When Ga incorporated on the Al sublattice in wurtzite aluminum nitride (electrically neutral) is calculated with r²SCAN, the Ga off-centering distance d_off is 0.01 angstrom.
When Ga incorporated on the Al sublattice in cubic aluminum antimonide (electrically neutral) is calculated with r²SCAN, the Ga off-centering distance d_off is 0.00 angstrom.